First-principles data

* Hf2Zr3N5 (R-3m): r2SCAN meta-GGA average volume per atom 11.9 Å³ per atom
* TlBiMo2O6 (Pmm2): rev-vdW-DF2 average volume per atom 13.1 Å³ per atom